r2SCAN on HSE06 geometries predicts that a Tc dopant on a Ga site in monoclinic gallia (charge +1, spin 3/2, on the Ga site with 6 O at a mean 2.00 Å, about Cs symmetry, nucleus: Ga with 4 O at 1.82 to 1.86 Å, 3.38 Å from the atom with the most spin, mean of 2 alike, the lower in isotropic coupling's size of 2 such) (remark: the isotropic part lacks core polarization; in a test radical the isotropic part was over 25% off the all-electron value) has an isotropic hyperfine parameter a(⁶⁹Ga) of 12.5 MHz and a Ga-69 dipolar hyperfine constant A$_{dip}$ (A∥ = A$_{iso}$ + 2A_dip) of 1.12 MHz. PBEsol on HSE06 geometries gives an Ir substitutional on Ga (Ir$_\text{Ga}$) in α-gallium(III) nitride (charge +1, spin 1/2, about Cs symmetry, nucleus: Ga with 4 N at 1.93 to 1.99 Å, 3.19 Å from the atom with the most spin, mean of 2 alike) (remark: the isotropic part lacks core polarization) an isotropic hyperfine parameter a(⁶⁹Ga) of -7.92 MHz and a Ga-69 dipolar hyperfine constant A$_{dip}$ (A∥ = A$_{iso}$ + 2A_dip) of 0.86 MHz. PBEsol on HSE06 geometries predicts that Ga on As's site next to Te on As's site in zinc-blende GaAs (F-43m) (charge 0, spin 1/2, about Cs symmetry, nucleus: Ga with 3 As at 2.45 to 2.47 Å and 1 Ga at 2.56 Å, 2.56 Å from the atom with the most spin) (remark: the isotropic part lacks core polarization) has an isotropic hyperfine parameter a(⁶⁹Ga) of 371 MHz and a Ga-69 dipolar hyperfine constant A$_{dip}$ (A∥ = A$_{iso}$ + 2A_dip) of 50.3 MHz. DD-PBE0 on HSE06 geometries predicts that a pair made of a Ga substitutional on Zr and a F interstitial defect (Ga$_\text{Zr}$–F$_\text{i}$) in m-zirconium dioxide (charge -1, spin 1/2, about C1 symmetry, nucleus: Ga with 4 O at 1.90 to 1.97 Å, part of the defect, 3.56 Å from the atom with the most spin) (remark: this charge is never the stable one; the isotropic part lacks core polarization) has an isotropic hyperfine parameter a(⁶⁹Ga) of -0.71 MHz and a Ga-69 dipolar hyperfine constant A$_{dip}$ (A∥ = A$_{iso}$ + 2A_dip) of 0.28 MHz.